Relaxed structures from a DFT study of CH3CH2OH adsorbed on Ru(0001) precovered with 2.0 CH2CHCHCH2 per nm²

They can include metastable forms and reference structures, such as a clean host or a free molecule. Learned potentials proposed many of the starting structures, and made any amorphous part.

A slab (C10H18ORu64), relaxed in rev-vdW-DF2 with the first 32 atoms held:
93
Lattice="10.8425 0 0 -5.4212 9.3898 0 0 0 25" pbc="T T F"
Ru 0 1.565 6
Ru 2.711 1.565 6
Ru 5.421 1.565 6
Ru 8.132 1.565 6
Ru -1.355 3.912 6
Ru 1.355 3.912 6
Ru 4.066 3.912 6
Ru 6.777 3.912 6
Ru -2.711 6.26 6
Ru 0 6.26 6
Ru 2.711 6.26 6
Ru 5.421 6.26 6
Ru -4.066 8.607 6
Ru -1.355 8.607 6
Ru 1.355 8.607 6
Ru 4.066 8.607 6
Ru 1.355 0.783 8.138
Ru 4.066 0.783 8.138
Ru 6.777 0.783 8.138
Ru 9.487 0.783 8.138
Ru 0 3.13 8.138
Ru 2.711 3.13 8.138
Ru 5.421 3.13 8.138
Ru 8.132 3.13 8.138
Ru -1.355 5.477 8.138
Ru 1.355 5.477 8.138
Ru 4.066 5.477 8.138
Ru 6.777 5.477 8.138
Ru -2.711 7.825 8.138
Ru 0 7.825 8.138
Ru 2.711 7.825 8.138
Ru 5.421 7.825 8.138
Ru 1.347 8.609 10.247
Ru -0.004 1.569 10.269
Ru 2.734 1.558 10.26
Ru 5.427 1.567 10.273
Ru 8.14 1.55 10.275
Ru -1.342 3.907 10.284
Ru 1.356 3.906 10.273
Ru 4.077 3.906 10.274
Ru 6.774 3.904 10.282
Ru 2.713 6.247 10.258
Ru 5.426 6.25 10.268
Ru -2.702 6.255 10.27
Ru 0.001 6.253 10.255
Ru -4.061 8.599 10.266
Ru -1.358 8.614 10.276
Ru 4.083 8.613 10.262
Ru 4.107 0.789 12.344
Ru 6.798 0.807 12.346
Ru 2.718 3.139 12.348
Ru 5.411 3.129 12.324
Ru -1.345 5.465 12.312
Ru 4.105 5.455 12.316
Ru 6.765 5.478 12.322
Ru -0.007 7.814 12.319
Ru 2.737 7.806 12.337
Ru 5.413 7.782 12.308
Ru 1.326 0.781 12.368
Ru 9.437 0.766 12.36
Ru 0 3.146 12.357
Ru 8.124 3.15 12.363
Ru 1.357 5.472 12.385
Ru -2.711 7.792 12.394
C 8.071 0.114 14.194
C 1.459 2.241 14.156
C 2.675 0.029 14.32
C 1.478 7.251 14.304
H 0.497 7.81 14.344
H 3.651 0.594 14.379
H 7.079 0.623 14.397
H 2.428 2.793 14.368
C 1.483 0.818 14.489
H -1.764 3.891 14.498
C 1.418 5.819 14.531
C 2.648 8.06 14.473
H 0.619 2.807 14.606
C -2.683 7.999 14.566
H 8.837 0.706 14.726
O 8.322 3.299 14.743
H 6.991 4.911 14.897
H 0.645 0.384 15.043
H 5.709 2.781 15.039
H 2.32 5.381 14.98
H 0.49 5.451 14.985
H -3.578 7.548 15.013
H -1.749 7.61 14.981
H 3.499 7.627 15.009
C 7.367 4.071 15.52
C 6.233 3.166 15.932
H 7.895 4.489 16.395
H 6.598 2.312 16.523
H 5.505 3.729 16.535

A slab (C10H18ORu64), relaxed in rev-vdW-DF2 with the first 32 atoms held:
93
Lattice="10.8425 0 0 -5.4212 9.3898 0 0 0 25" pbc="T T F"
Ru 0 1.565 6
Ru 2.711 1.565 6
Ru 5.421 1.565 6
Ru 8.132 1.565 6
Ru -1.355 3.912 6
Ru 1.355 3.912 6
Ru 4.066 3.912 6
Ru 6.777 3.912 6
Ru -2.711 6.26 6
Ru 0 6.26 6
Ru 2.711 6.26 6
Ru 5.421 6.26 6
Ru -4.066 8.607 6
Ru -1.355 8.607 6
Ru 1.355 8.607 6
Ru 4.066 8.607 6
Ru 1.355 0.783 8.138
Ru 4.066 0.783 8.138
Ru 6.777 0.783 8.138
Ru 9.487 0.783 8.138
Ru 0 3.13 8.138
Ru 2.711 3.13 8.138
Ru 5.421 3.13 8.138
Ru 8.132 3.13 8.138
Ru -1.355 5.477 8.138
Ru 1.355 5.477 8.138
Ru 4.066 5.477 8.138
Ru 6.777 5.477 8.138
Ru -2.711 7.825 8.138
Ru 0 7.825 8.138
Ru 2.711 7.825 8.138
Ru 5.421 7.825 8.138
Ru -0.012 1.564 10.23
Ru 2.721 1.56 10.28
Ru 5.433 1.551 10.27
Ru 8.13 1.561 10.287
Ru -1.346 3.906 10.286
Ru 1.357 3.909 10.275
Ru 4.069 3.906 10.273
Ru 6.787 3.905 10.272
Ru -2.7 6.252 10.259
Ru 0.004 6.253 10.259
Ru 2.717 6.26 10.255
Ru 5.426 6.26 10.277
Ru -4.05 8.606 10.253
Ru -1.355 8.603 10.269
Ru 1.376 8.604 10.257
Ru 4.086 8.604 10.293
Ru 4.093 0.814 12.342
Ru 6.766 0.788 12.347
Ru 9.488 0.779 12.334
Ru 0.016 3.131 12.334
Ru 2.75 3.127 12.317
Ru 5.397 3.15 12.316
Ru 4.088 5.436 12.311
Ru -1.376 5.468 12.313
Ru 6.79 5.45 12.307
Ru -2.723 7.766 12.324
Ru 2.737 7.821 12.32
Ru 1.363 0.789 12.384
Ru 8.112 3.135 12.365
Ru 1.367 5.454 12.392
Ru -0.032 7.817 12.375
Ru 5.427 7.769 12.442
C 0.094 1.3 14.171
C 0.117 9.265 14.173
C 1.365 7.072 14.306
H 2.32 7.67 14.343
H 6.508 0.428 14.375
H 9.894 0.893 14.35
C 1.2 0.408 14.478
H -1.754 3.921 14.472
C 0.16 7.839 14.495
C -4.387 8.346 14.456
H 4.705 0.435 14.638
H 0.156 2.314 14.606
C 1.487 5.66 14.565
C 5.205 7.663 14.607
O 8.364 3.297 14.738
H -3.468 7.773 14.675
H 7.051 4.911 14.944
H 2.458 5.309 14.928
H 2.059 0.808 15.025
H 5.709 2.83 14.969
H 5.236 6.631 14.967
H 4.358 8.24 14.991
H 0.634 5.179 15.058
H -0.664 7.389 15.056
C 7.404 4.038 15.533
C 6.251 3.131 15.885
H 6.603 2.226 16.403
H 7.919 4.407 16.437
H 5.542 3.66 16.538

A slab (C10H18ORu64), relaxed in rev-vdW-DF2 with the first 32 atoms held:
93
Lattice="10.8425 0 0 -5.4212 9.3898 0 0 0 25" pbc="T T F"
Ru 0 1.565 6
Ru 2.711 1.565 6
Ru 5.421 1.565 6
Ru 8.132 1.565 6
Ru -1.355 3.912 6
Ru 1.355 3.912 6
Ru 4.066 3.912 6
Ru 6.777 3.912 6
Ru -2.711 6.26 6
Ru 0 6.26 6
Ru 2.711 6.26 6
Ru 5.421 6.26 6
Ru -4.066 8.607 6
Ru -1.355 8.607 6
Ru 1.355 8.607 6
Ru 4.066 8.607 6
Ru 1.355 0.783 8.138
Ru 4.066 0.783 8.138
Ru 6.777 0.783 8.138
Ru 9.487 0.783 8.138
Ru 0 3.13 8.138
Ru 2.711 3.13 8.138
Ru 5.421 3.13 8.138
Ru 8.132 3.13 8.138
Ru -1.355 5.477 8.138
Ru 1.355 5.477 8.138
Ru 4.066 5.477 8.138
Ru 6.777 5.477 8.138
Ru -2.711 7.825 8.138
Ru 0 7.825 8.138
Ru 2.711 7.825 8.138
Ru 5.421 7.825 8.138
Ru 2.719 1.548 10.248
Ru 0.017 1.563 10.274
Ru 5.432 1.557 10.252
Ru 8.134 1.565 10.282
Ru -1.35 3.897 10.269
Ru 1.351 3.913 10.263
Ru 4.079 3.911 10.263
Ru 6.784 3.906 10.274
Ru -2.711 6.271 10.261
Ru 0.01 6.259 10.264
Ru 2.723 6.255 10.268
Ru 5.428 6.262 10.273
Ru -4.064 8.601 10.273
Ru -1.354 8.59 10.278
Ru 1.363 8.609 10.268
Ru 4.082 8.597 10.281
Ru 4.083 0.775 12.318
Ru 6.785 0.792 12.313
Ru 0.033 3.094 12.349
Ru 8.123 3.113 12.346
Ru 2.711 3.155 12.348
Ru 1.397 5.492 12.308
Ru 4.072 5.521 12.318
Ru 2.717 7.806 12.32
Ru 5.433 7.812 12.326
Ru -2.733 7.853 12.345
Ru 1.331 0.774 12.351
Ru 9.481 0.761 12.358
Ru 5.429 3.127 12.387
Ru -1.335 5.444 12.373
Ru 6.77 5.472 12.353
Ru 0.035 7.836 12.396
C 1.336 2.258 14.18
C -2.67 4.846 14.159
H 3.87 1.22 14.348
C 3.869 2.348 14.31
C -1.362 7.003 14.322
H 1.364 1.146 14.399
H 7.21 5.41 14.373
H -2.339 7.565 14.382
H 8.347 1.178 14.499
C 2.586 2.965 14.482
C 5.139 3.007 14.539
C -1.449 5.576 14.491
H 8.103 3.834 14.604
C -0.163 7.766 14.569
O 9.276 0.889 14.694
H 0.431 2.659 14.674
H 3.286 8.273 14.903
H 5.926 2.383 14.978
H 2.539 3.919 15.016
H 5.074 4.005 14.992
H 0.674 7.219 15.018
H -0.294 8.772 14.98
H -0.657 5.069 15.053
C 3.798 9.065 15.487
H 4.846 8.754 15.61
H 7.478 0.229 16.649
C 3.104 9.319 16.809
H 9.032 0.721 17.379
H 3.1 8.4 17.415

A slab (C10H18ORu64), relaxed in rev-vdW-DF2 with the first 32 atoms held:
93
Lattice="10.8425 0 0 -5.4212 9.3898 0 0 0 25" pbc="T T F"
Ru 0 1.565 6
Ru 2.711 1.565 6
Ru 5.421 1.565 6
Ru 8.132 1.565 6
Ru -1.355 3.912 6
Ru 1.355 3.912 6
Ru 4.066 3.912 6
Ru 6.777 3.912 6
Ru -2.711 6.26 6
Ru 0 6.26 6
Ru 2.711 6.26 6
Ru 5.421 6.26 6
Ru -4.066 8.607 6
Ru -1.355 8.607 6
Ru 1.355 8.607 6
Ru 4.066 8.607 6
Ru 1.355 0.783 8.138
Ru 4.066 0.783 8.138
Ru 6.777 0.783 8.138
Ru 9.487 0.783 8.138
Ru 0 3.13 8.138
Ru 2.711 3.13 8.138
Ru 5.421 3.13 8.138
Ru 8.132 3.13 8.138
Ru -1.355 5.477 8.138
Ru 1.355 5.477 8.138
Ru 4.066 5.477 8.138
Ru 6.777 5.477 8.138
Ru -2.711 7.825 8.138
Ru 0 7.825 8.138
Ru 2.711 7.825 8.138
Ru 5.421 7.825 8.138
Ru 8.156 1.571 10.228
Ru 5.428 6.244 10.24
Ru 0.005 1.554 10.277
Ru 2.715 1.56 10.275
Ru 5.42 1.55 10.261
Ru -1.347 3.918 10.276
Ru 1.362 3.903 10.274
Ru 4.072 3.905 10.281
Ru 6.774 3.898 10.294
Ru -2.715 6.256 10.262
Ru -0.001 6.257 10.262
Ru 2.716 6.255 10.272
Ru -4.065 8.608 10.263
Ru -1.358 8.6 10.28
Ru 1.361 8.606 10.28
Ru 4.066 8.608 10.264
Ru 1.362 0.812 12.314
Ru 4.032 0.785 12.339
Ru 9.487 0.796 12.329
Ru 2.696 3.131 12.314
Ru 8.144 3.153 12.333
Ru -1.341 5.482 12.309
Ru 1.326 5.488 12.315
Ru 4.021 5.478 12.34
Ru 6.807 5.455 12.324
Ru 0.017 7.78 12.318
Ru 2.691 7.776 12.342
Ru 6.781 0.777 12.373
Ru 0.025 3.13 12.365
Ru 5.385 3.137 12.418
Ru -2.694 7.835 12.392
Ru 5.404 7.844 12.371
C 7.999 1.593 14.134
C 4.202 6.995 14.174
H 6.719 5.89 14.347
C 6.732 7.017 14.306
H 8.118 2.693 14.365
H 4.188 5.886 14.389
C 6.714 0.997 14.481
H 8.9 1.069 14.525
C 5.499 1.787 14.468
H -0.238 4.359 14.524
C 5.461 7.669 14.489
C 5.433 3.212 14.595
H 3.304 7.451 14.635
C -2.832 7.636 14.564
H 4.573 1.219 14.675
O -0.116 3.396 14.726
H -2.038 6.976 14.925
H 6.688 0.027 14.987
H 1.308 1.182 15
H 1.95 3.582 14.984
H 4.489 3.614 14.976
H 6.32 3.724 14.982
H 5.435 8.608 15.048
H -2.852 8.614 15.059
C 1.063 3.238 15.554
C 1.191 1.781 15.922
H 0.948 3.876 16.447
H 0.303 1.428 16.468
H 2.08 1.621 16.551
